DFT results

Compound  Symmetry  Method  Remark  Highest optical phonon frequency at Γ [cm^-1]
CdGeSeTe  R3m  MACE-MPA-0 (machine-learned potential)  without LO-TO splitting  156